Ge(100)-(2×1) with the dangling bond of each dimer atom saturated by H, band of the antisymmetric Mo-O stretch of O bonded to Mo (one mode per cell) at the reacting site after the step Ge-H* + MoO2Cl2 → Ge-MoO2Cl* + HCl, cell covering 1.3 square nanometres by GGA-PBEsol (remark: not checked against measurements; the product may have lower forms) => infrared intensity per cell for polarization perpendicular to the surface 6.5 km/mol
Si(100)-(2×1), with one H on each dimer atom, band of the Si-H stretch of SiH bonded to three Si (5 modes per cell) at the reacting site before the step Si-H* + MoCl5 → Si-MoCl4* + HCl, 1.2 nm² cell by GGA-PBEsol (remark: not checked against measurements; rough, from few k-points) => sum of the two in-plane components of the infrared intensity per cell 93 km/mol
α-cristobalite SiO2(101) with a single-silanol density of 4.9 nm⁻², band of the Si-O stretch of OH bonded to Hf and Si (mixed with the motion of the slab's own bonds; one mode per cell) at the reacting site after the step Hf-O-H* + SiH3(NiPr2) → Hf-O-SiH3* + HNiPr2 (earlier: HfCl4 binds at O-H and loses Cl as HCl, then H2O replaces the grafted group's Cl with OH, releasing HCl (three times)), cell covering 1.6 square nanometres by rev-vdW-DF2 (remark: not checked against measurements; the product may have lower forms) => infrared intensity per cell for polarization perpendicular to the surface 83 km/mol
pristine Ru(0001), band of the skeletal bend at C bonded to two C and N (mixed with the skeletal bend at CH bonded to two C and Ru; the highest in wavenumber of 3 such; one mode per cell) at the reacting site after the step aniline → NHPh* + H* (aniline dissociates at a bond to H), cell covering 1.0 square nanometres by r2SCAN+rVV10 (remark: not checked against measurements; the product may have lower forms) => infrared intensity per cell for polarization perpendicular to the surface 0.0 km/mol
hydroxylated monoclinic HfO2(-111), with 2.3 terminal OH and 2.3 bridging OH per nm², band of the bend of OH bonded to Hf and Zn (the lower in wavenumber of 2 such; one mode per cell) at the reacting site after the step O-H* + ZnEt2 → O-ZnEt* + C2H6, 1.3 nm² cell by r2SCAN+rVV10 (remark: not checked against measurements; the product may have lower forms) => infrared intensity per cell for polarization perpendicular to the surface 16 km/mol
hydroxylated α-Al2O3(0001) slab bearing 15.3 bridging OH per square nanometer of surface, band of the antisymmetric Hf-Cl stretch of Cl bonded to Hf (one mode per cell) at the reacting site before the step O-H* + O-HfCl3* → (O)2HfCl2* + HCl (earlier: HfCl4 binds at O-H and loses Cl as HCl), cell covering 1.4 square nanometres by r2SCAN+rVV10 (remark: not checked against measurements; less sure, as it couples to atoms that were held) => infrared intensity per cell for polarization perpendicular to the surface 4.6 km/mol
β-Si3N4(0001) with 6.0 NH2 and 6.0 NH per nm², band of the skeletal bend at Mo bonded to five C and N (mixed with the skeletal bend at C bonded to Mo and O; 2 modes per cell) at the reacting site after the step Mo(CO)6 → Mo(CO)5* + CO, 1.5 nm² cell by r2SCAN+rVV10 (remark: not checked against measurements; the product may have lower forms) => infrared intensity per cell for polarization perpendicular to the surface 35 km/mol
(10-10) face of AlN whose topmost Al atoms each carry one NH2 and whose topmost N atoms each carry one H, band of the bend of NH bonded to three Al (the higher in wavenumber of 2 such; one mode per cell) at the reacting site before the step N-H* + MoO2Cl2 → N-MoO2Cl* + HCl, cell covering 0.9 square nanometres by GGA-PBEsol (remark: not checked against measurements) => infrared intensity per cell for polarization perpendicular to the surface 0.0 km/mol